DFT results

## tetragonal moly disilicide in I4/mmm, Si_i
PBEsol results
remark: the same calculation in r2SCAN missed its lab check on diffusion in compounds; may not be converged with the cell's size
activation energy of diffusion, formation plus migration (in the basal plane, stoichiometric crystal at 300 °C): 5.52 eV

## tetragonal tungsten silicide in I4/mmm, W_Si-V_Si pair
PBEsol results
remark: the same calculation in r2SCAN missed its lab check on diffusion in compounds; may not be converged with the cell's size
activation energy of diffusion, formation plus migration (in the basal plane, stoichiometric crystal at 300 °C): 6.35 eV